Simulation summary

SiGe [P-6m2], -2% uniaxial strain along [11-20] by GFN1-xTB (tight binding) -> strain energy 3.298 meV/atom, uniaxial normal stress (compression negative) -2.321 GPa
orthorhombic TaLaO4, under +3% shear between [100] and [010] by PBEsol -> strain energy 2.041 meV/atom, τ_shear 1.600 GPa
cubic SrTiO3 [Pm-3m], +1% biaxial strain in the (111) plane by rigid-ion Morse (force field) -> strain energy 2.783 meV/atom, mean biaxial stress (tension positive) 3.630 GPa
trigonal MgSiNSb [#156], +1% strain applied along the [0001] axis by PBEsol -> strain energy 0.626 meV/atom, uniaxial normal stress (compression negative) 0.997 GPa
tetragonal NbOCl3 [#136], ε_biax = -1.2% in the (001) plane by rev-vdW-DF2 -> strain energy 1.125 meV/atom, mean biaxial stress (tension positive) -0.415 GPa
orthorhombic TiSiO4 [#65], -2.25% strain applied along the [100] axis by MACE-MPA-0+D3(BJ) (machine-learned potential) -> strain energy 6.460 meV/atom, uniaxial normal stress (compression negative) -10.22 GPa
willemite-II Si3N4 [#220], ε_biax = -0.5% in the (111) plane by GFN1-xTB (tight binding) -> strain energy 0.711 meV/atom, mean biaxial stress (tension positive) -2.203 GPa
cuprite-type Ag2O, under +2.4% shear between [001] and [110] by PBE -> strain energy 0.041 meV/atom, τ_shear -0.002 GPa